DFT results

YNi$_4$B in P6/mmm, hexagonal, +1% biaxial strain in the (0001) plane | PBEsol | DOS near E$_F$ (about ±0.4 eV): 0.593 states/eV per atom | energy relative to the unstrained structure: 2.179 meV/atom | half-trace of the in-plane stress tensor (compression negative): 3.043 GPa
Hf3ZrC2S2 in P-6m2, P-6m2 order with 20% unlike pairs | r2SCAN-L | DOS near E$_F$ (about ±0.4 eV): 0.215 states/eV per atom
La$_2$MnO$_4$ in I4/mmm, tetragonal | r2SCAN | DOS near E$_F$ (about ±0.4 eV): 0.236 states/eV per atom | spin polarisation in the vicinity of the Fermi level: -26.41 % | maximum local spin moment: 4.055 μB
RuW3Ni2Co2Al8 in Fmmm | BEEF-vdW | DOS near E$_F$ (about ±0.4 eV): 0.664 states/eV per atom
ordered NiAl$_{0.5}$In$_{0.5}$ in Pmma, orthorhombic | PBEsol | DOS near E$_F$ (about ±0.4 eV): 0.471 states/eV per atom
YWO$_4$ in I4$_1$/a, tetragonal, at 9 GPa | rMS-RPBEl | DOS near E$_F$ (about ±0.4 eV): 0.594 states/eV per atom
Ta$_3$Nb$_3$W$_4$Mo$_4$ in Cmmm, orthorhombic | HSE06 | DOS near E$_F$ (about ±0.4 eV): 0.532 states/eV per atom
HfZrTi2V2Ru2 in P-4m2 | HSEsol | DOS near E$_F$ (about ±0.4 eV): 0.431 states/eV per atom | maximum local spin moment: 2.477 μB